Calculated properties

[GFN1-xTB (tight binding)] ordered WSe1.5S0.5, nanosheet, +2.4% biaxial strain in its plane: strain energy per atom = 13.44 meV atom⁻¹, mean in-plane stress (σxx + σyy)/2 (negative in compression) = 2.779 N/m
[r2SCAN+rVV10] Ni2LaGe2 (I4/mmm, tetragonal): atomic volume = 17.2 Å3/atom
[LDA] SmNaS2 (R-3m, rhombohedral): atomic volume = 22.0 Å3/atom
[PBE] Sb2SSeTe, nanosheet, +1.5% biaxial strain in its plane: strain energy per atom = 3.344 meV atom⁻¹, mean in-plane stress (σxx + σyy)/2 (negative in compression) = 1.229 N/m
[LDA] TaV3O8 (Pmmm): net magnetization = 0.33 μB/atom
[PBE] GaAu (Pnma, orthorhombic): density of states N(E) averaged over approximately EF ± 0.2 eV = 0.273 states/eV per atom
[HSE06@PBE] ordered Ge0.5Si0.5OS (C2, monoclinic): calculated direct gap Eg,dir = 3.573 eV
[r2SCAN] VCrO3 (R3c, rhombohedral) (remark: doubtful: two programs disagree under PBEsol): atomic volume = 10.0 Å3/atom
[LDA] cubic zirconium nitride, +3% biaxial strain in the (001) plane: density of states N(E) averaged over approximately EF ± 0.2 eV = 0.331 states/eV per atom, average vF = 10.05 10⁵ m/s, strain energy per atom = 39.06 meV atom⁻¹, avg. in-plane stress (+ = tension) = 16.86 GPa
[LDA] CrB-type calcium monosilicide (Cmcm, orthorhombic), at 4 GPa: density of states N(E) averaged over approximately EF ± 0.2 eV = 0.462 states/eV per atom
[optB86b-vdW] zinc-blende cadmium telluride: Poisson's ratio (Hill) = 0.354, longitudinal acoustic velocity (polycrystalline average) = 3.126 km/s, transverse sound velocity vt of the polycrystalline aggregate = 1.486 km/s, Debye characteristic temperature from elastic data = 151.8 K [lab value: Poisson's ratio = 0.4, longitudinal speed of sound = 3.4 km/s (zincblende, 300 K), transverse speed of sound = 1.7 km/s (zincblende, 300 K), Debye temperature = 164 K (from elastic constants)]
[PBE] SnPdAg (I4/mmm, tetragonal): calculated energy band gap = 0.00 eV
[r2SCAN] AlAg4Sr5 (P4/mmm, tetragonal) (remark: doubtful: it includes the strain energy of another functional's geometry): enthalpy of formation = -0.20 eV/atom
[rSCAN] ScAlN2 (P-3m1), +1.5% biaxial strain in the (0001) plane, other dimensions held: calculated energy band gap = 0.67 eV
[PBE] WSiC2 (Pm, monoclinic): enthalpy of formation = 0.26 eV/atom
[PET-OMAD-S (machine-learned potential)] SnPb3Te4 (P4/mmm, tetragonal), -2.4% biaxial strain in the (001) plane: atomic volume = 31.4 Å3/atom